First-principles data

TaNb2WC3 (space group R3m), neutral Ta vacancy, 28-atom cell / r2SCAN / average outward movement of the atoms coordinating the defect site: 0.021 angstrom / max. displacement of host atoms: 0.183 angstrom
KIrSe2 (space group R-3m), (11-20) surface, 7.7 Å film / PET-OMAD-S (machine-learned potential) / surface formation energy: 0.86 J/m²
YTi2Rh2 (space group I4/mmm), (100) surface, 6.3 Å film / r2SCAN / density of states within about 0.2 eV of the Fermi energy: 1.093 states/eV per atom
NbRu₂Ti (space group P4/mmm), (110) slab, 10.8 Å thick film / r²SCAN+D3(BJ)-ATM+SOC / workfunction: 4.46 eV
wolframite-type InO₄V (space group P2/c), point defect Cu_In, 1 out of 4 / PBEsol / net spin magnetic moment per cell: 2 μ_B / maximum spin magnetic moment on a single atom: 0.820 μ_B
NbPd₁₄Zn (space group P4/mmm) / r2SCAN / a-axis lattice constant: 5.557 angstrom / c-axis length: 7.741 angstrom
N₆VW₅ (space group P6̄m2), point defect O_N (site 1 of 3), 1 out of 24 / r2SCAN / a-axis lattice constant: 2.836 angstrom / c-axis length: 17.23 angstrom / average nearest-neighbor distance at the 6-coordinate dopant site: 2.315 angstrom / relative variation of the volume per atom: 0.747 %
Mo₂S₅Se₅W₃ (space group Cm), isolated sheet, 2-layer slab / r²SCAN+D3(BJ) / electron effective mass m*: 0.42 mₑ
Al₅Rh₄Ru (space group P4/mmm) / HSE12 / theoretical electronic band gap: 0.00 eV
perovskite O₃SnSr (space group Pnma), point defect Nb_Sn, 1 out of 8 / r2SCAN / a-axis lattice constant: 5.760 angstrom / b: 8.120 angstrom / c-axis length: 5.743 angstrom / average nearest-neighbor distance at the 6-coordinate dopant site: 1.997 angstrom / relative variation of the volume per atom: 1.321 %
NbSnTi₂ (space group P4/mmm), point defect Ti_Sn[0], simulation box of 32 atoms / r2SCAN / average outward movement of the atoms coordinating the defect site: -0.024 angstrom / max. displacement of host atoms: 0.055 angstrom
Al5As2Sb3 (space group Cm), Sn substituting for Sb (site 2 of 2), 1 in 9 / r2SCAN / a-axis lattice constant: 7.280 angstrom / b: 21.27 angstrom / c-axis length: 4.205 angstrom / average nearest-neighbor distance at the 4-coordinate dopant site: 2.635 angstrom / relative variation of the volume per atom: 0.061 %